AsCl11 [P-1] by r2SCAN+rVV10 → electron mass 18° off the [01−1] direction 1.4 m₀, electron mass 11° off the [011] direction 1.7 m₀, effective mass of electrons at an angle of 6° to the crystallographic a axis 3.8 m₀
Pb3Se2I2 [C2/m] by r2SCAN+rVV10 → effective mass of electrons along the crystallographic b axis 0.21 m₀, electron mass 4° off the [101] direction 0.35 m₀, effective electron mass at 27° to the c direction 0.90 m₀